| Compound | Symmetry | Functional | Result |
|---|---|---|---|
| PmHICl | R3m | r2SCAN+rVV10 shifted to the HSE06 gap | n(0) 2.16; electronic part of the relative permittivity (εel) 4.64; RI at 589 nm 2.23; optical anisotropy Δn in the long-wavelength limit 0.083; double refraction for 589 nm light 0.100; νd 20 |
| Tl3Zn2NiF9 | P-3m1 | DFT-HSE06 | size of the largest magnetic moment inside any nickel atomic sphere 1.77 μB |
| LaTiNbIr2 | I-4m2 | DFT-r2SCAN | N(EF) 0.54 per eV per atom |
| V₃WCr | C2/m | DFT-r2SCAN | lightness in the CIE L*a*b* color space 80; a* 0.00; b* (CIELAB color) 2; CIE 1976 a,b chroma 2 |